{"formula": "vanadium diphosphide", "sg": "C2/m", "xc": "DFT-r2SCAN", "density [g/cm³]": 4.59, "energy above competing phases [meV/atom]": -4, "cohesive energy [eV/atom]": 4.47, "states at Fermi level [per eV per atom]": 0.11, "measured": "density = 4.557 g/cm³ (X-ray)"}
{"formula": "KBi₂CuS₄", "sg": "P2/m", "xc": "DFT-PBEsol", "density [g/cm³]": 5.58}